We ran optB88-vdW//rev-vdW-DF2 on the reaction Mo(PhEt)2* → Mo(cyclo[C(CHCH3)CHCHCHCHCH])(PhEt)* + H* on Mo(110) precovered with 9.1 O per nm² (1.75 nm² cell, PhEt: ethylbenzene) (remark: the same calculation in rev-vdW-DF2 missed its lab check on clean surfaces' barriers; any barrier to entering the layer is left out) and found that its transition-state energy relative to the gas-phase reactant is -0.98 eV.